First-principles data

1. LaTi2AlO6 (Pmc21), neutral O vacancy (site 3 of 4), 40-atom cell, from the pure elements: MACE-MPA-0 (machine-learned potential) ΔE_f 6.11 eV
2. tetragonal Au5Ag4Ge (P4/mmm, tetragonal), (101)-oriented surface, thickness t = 11.4 Å: PBEsol+D3(BJ) computed electronic band gap 0.00 eV
3. SnZrBr6 (R-3), (11-20) surface, 17.1 Å film: r2SCAN ionization potential (IP) 6.83 eV
4. AuCu8, thin (101)-oriented layer, thickness ≈ 10 Å, indexed as {311} in the underlying cubic cell, Pd substituted for the outermost Cu: HSE06 computed electronic band gap 0.00 eV